With HSE06, we obtain for interstitial carbon in diamond-cubic Ge (space group #227) (q = +1, spin S = 1/2) (remark: rough, as its electronic state depends on the k-points) a minimum principal value of the onsite force-constant tensor Φ$_{ii}$ of the carbon atom of 2.7 eV/Å², an on-site force constant of C along the intermediate principal axis of 21.4 eV/Å² and an on-site IFC of C (stiffest axis) of 23.9 eV/Å². With HSE06, we obtain for C on Sb's site in zinc-blende GaSb (space group F-43m) (charge -1) a diagonal element of the isotropic on-site force-constant matrix of C of 12.9 eV/Å². With PBEsol, we obtain for a carbon substitutional on phosphorus in zincblende InP (space group #216) (charge state -1) a diagonal element of the isotropic on-site force-constant matrix of C of 12.4 eV/Å². With r2SCAN, we obtain for 4H-SiC (space group P63mc) (4H polytype, quasi-cubic (k) C site) a minimum principal value of the onsite force-constant tensor Φ$_{ii}$ of the carbon atom of 25.3 eV/Å², an on-site force constant of C along the intermediate principal axis of 25.3 eV/Å² and an on-site IFC of C (stiffest axis) of 25.5 eV/Å².